Formula & Space group & System & Theory & Remark & Result & experiment \\
\hline
ordered Hg0.5Zn0.5S & Pmc21 & - & PET-OMat-S (machine-learned potential) & - & lowest zone-centre optic mode frequency (negative when imaginary) 25.82 cm-1; orientation-averaged phonon thermal conductivity at 300 K 1.721 W/m-K; average lattice thermal conductivity of the isotopically pure crystal at 300 K 1.741 W/m-K & - \\
Cu5AgO2 & Cm & - & DFT (r2SCAN) & - & cell volume per atom 11.7 Å³ per atom & - \\
chalcopyrite CdSnP2 & - & - & WC & - & calculated Eg 0.27 eV & band gap = 1.17 eV (chalcopyrite) \\
TaMoCN & R3m & - & hybrid DFT (HSE06) & - & cell volume per atom 10.6 Å³ per atom & - \\
CoAlRuCu & I4/mmm & - & v2-sregTM & - & calculated Eg 0.00 eV & - \\
Sc4Bi2AsTe & Cmmm & - & PET-OMat-S (machine-learned potential) & - & lowest zone-centre optic mode frequency (negative when imaginary) 57.43 cm-1 & - \\
BaSrB2Se5 & P1 & - & DFT-PBEsol & - & cell volume per atom 29.3 Å³ per atom & - \\
Pd3GeSi2 & P4/mmm & - & PET-MAD-S 1.6 (machine-learned potential) & - & lowest zone-centre optic mode frequency (negative when imaginary) 18.56 cm-1 & - \\
Cd2Al & Cmmm & with the lattice vectors of Zn2Al & HISS & - & calculated Eg 0.00 eV & - \\
ordered In0.5Al0.5Te & R-3m & - & DFT-PBEsol & - & density of states within about 0.2 eV of the Fermi energy 0.290 states/eV per atom; mean Fermi velocity ⟨vF⟩ 6.879 10⁵ m/s; G_VRH 17.81 GPa; Young's modulus E in the Hill approximation 46.42 GPa; elastic constant C11 75.94 GPa; elastic constant C12 31.47 GPa & - \\
Hf3ZnAl2 & P4/mmm & - & DFT (r2SCAN) & - & ρ(300 K) 33.5 μΩ-cm & - \\
CsK4CuO2Se & P4/mmm & under uniaxial strain of -0.75% in the [001] direction & DFT (r2SCAN) & - & E_strained − E_unstrained 0.287 meV atom⁻¹; uniaxial stress (+ tensile, − compressive) -0.428 GPa & - \\
Sn2TiS3Se3 & P3m1 & at 1 GPa & PBEsol+DMFT & - & largest local d moment surviving at long times in the paramagnet 0.000 μ_B; largest instantaneous d-shell moment m_inst 1.435 μ_B & - \\
KRb3BrCl3F4 & Amm2 & - & DFT (r2SCAN) & - & Γ-point frequency of the computational cell's topmost phonon branch 416.4 cm-1; energy relative to the composition-weighted average of KRb3Cl4F4 and KRb3Br4F4 in their Amm2 forms -0.502 meV atom⁻¹ & - \\
LiNa2BiCl6 & R3 & - & DFT (r2SCAN) & - & ΔHf -1.71 eV/atom & - \\
Cd2Sn2As2BiSb & C2 & - & PBE0 & - & calculated Eg 0.57 eV & - \\
MgGe2O5 & Cmcm & - & optB88-vdW & doubtful: it includes the strain energy of another functional's geometry & ΔHf -2.09 eV/atom & - \\
Na2LiMoF6 & Fm-3m & - & hybrid DFT (HSE06) & - & calculated Eg 3.41 eV & - \\
LiRhNiIn & F-43m & - & MACE-MPA-0 (machine-learned potential) & - & ΔHf -0.25 eV/atom & - \\
CoPSe & P213 & - & DFT (r2SCAN) & - & relative permittivity εr (electronic contribution, averaged over directions) 19.17; directionally averaged long-wavelength refractive index 4.378; birefringence (ne − no) 0.000 & - \\
ordered Ga0.2Al0.8N & R3m & - & PET-OMAD-S+D3(BJ) (machine-learned potential) & - & ΔHf -1.36 eV/atom & - \\
Mg2In2Se5 & P-3m1 & - & rev-vdW-DF2 & - & mh* (harmonic average over directions) 0.423 m_0; G_VRH 16.18 GPa; Young's modulus E in the Hill approximation 42.08 GPa; elastic constant C11 70.88 GPa; elastic constant C12 31.13 GPa & - \\
TiAu4Ag & C2/m & - & DFT-PBEsol & - & B0 161 GPa & - \\
HfZrTiS6 & P3m1 & - & DFT (LDA) & doubtful: the gap is so narrow that the bands may be inverted & mh* (harmonic average over directions) 0.748 m_0 & - \\
wurtzite-stannite MgCu2SiSe4 & - & uniaxial [010] strain of +2.4%, laterally clamped & HISS+SOC & - & calculated Eg 2.48 eV & - \\
CaIn2SnO6 & R3 & - & SevenNet-l3i5 (machine-learned potential) & - & ΔHf -1.89 eV/atom & - \\
MgLaCu2 & Fm-3m & +1.2% biaxial strain in the (111) plane & optB88-vdW & doubtful & E_strained − E_unstrained 0.219 meV atom⁻¹ & - \\
Mg2ZnO3 & Immm & - & hybrid DFT (HSE06) & - & calculated direct band gap 3.196 eV & - \\
γ-MoC & P-6m2 & - & DFT (r2SCAN) & - & unit cell dimension a 2.911 Å; c-axis length 2.818 Å; ρ 8.669 g/cc; average nearest-neighbour interatomic distance 2.193 Å; shortest C–neighbor distance in the first coordination shell 2.193 Å; longest C bond length in the first coordination shell 2.193 Å & a = 2.91 Å (γ, hP2), density = 8.774 g/cm³ (WC type, 298 K, theoretical, from lattice constants) \\
Ti2GeN & R-3m & - & DFT-PBEsol & - & elastic constant C13 121.3 GPa; elastic constant C33 296.6 GPa; elastic constant C44 42.25 GPa; Hill-averaged Poisson ratio 0.358; longitudinal wave velocity of the polycrystalline aggregate 6.415 km s⁻¹; aggregate shear-wave velocity VS 3.013 km s⁻¹ & - \\
Ga3AlPSb3 & Cm & +1% biaxial strain in the (010) plane & DFT (r2SCAN) & - & unit cell dimension a 14.13 Å; lattice parameter b 4.204 Å; c-axis length 7.387 Å; ρ 4.861 g/cc; average nearest-neighbour interatomic distance 2.526 Å; shortest Ga–neighbor distance in the first coordination shell 2.394 Å & - \\
ordered Mg0.5Cd0.5PbAs2 & I-4 & - & DFT (LDA) & doubtful: it includes the strain energy of another functional's geometry & ΔHf -0.01 eV/atom & - \\